Calculated properties

[RhCl(PF3)2]2 + CH3CH(CH3)OH thermal ALD of Rh on an Rh(111) substrate (doses: 10 Pa for 2 s then 100 Pa for 10 s, with 5 s purges) was studied in a mean-field microkinetic model on RPBE//rev-vdW-DF2 (worse than guessing on published processes) (remark: this model missed its lab check; unlimited, CVD-like growth from an endless supply of gas), where its net GPC (Rh, 300 °C) equals 0.73 atoms/nm² and its net GPC (Rh, 400 °C) equals 10 atoms/nm².